DFT results

| compound | space group | case | functional | remark | result |
|---|---|---|---|---|---|
| Sr2PdAl | R3m | (11-20) surface, 4.4 Å film | SG4 | doubtful | density of states within about 0.2 eV of the Fermi level 0.728 states/eV per atom |
| monoclinic Ni$_{2}$Ge$_{3}$O$_{8}$(100) surface | C2/m | 14.1 Å film | DFT-PBEsol | - | ionization energy 5.30 eV |